| Compound | Case | Method | Remark | ETS relative to the gas-phase reactant [eV] |
|---|---|---|---|---|
| the reaction CH3OH* → CH2OH* + H* on Mo(110) precovered with 2.3 (Cp) per nm² | 1.75 nm² cell | optB88-vdW//rev-vdW-DF2 | the same calculation in rev-vdW-DF2 missed its lab check on clean surfaces' barriers; any barrier to entering the layer is left out | 0.04 |
| SiH4* → SiH3* + H* on Ru(0001) precovered with 11.8 Si/nm² | slab area 1.02 × 10⁻¹⁴ cm² per cell | rev-vdW-DF2 | this method missed its lab check on clean surfaces' barriers; the layer has a lower arrangement that the search missed | 0.02 |
| reaction Rh(acac)(cod)* → Rh(acac)* + cod* on Rh(111) precovered with 10.2 Si per nm² | 1.57 nm² cell, acac: acetylacetonate, cod: 1,5-cyclooctadiene | RPBE//rev-vdW-DF2 | the barrier may be far too high, as the path may not begin at the reactant's lowest pose; the surface itself rearranges; only an estimate, as no saddle converged | 0.42 |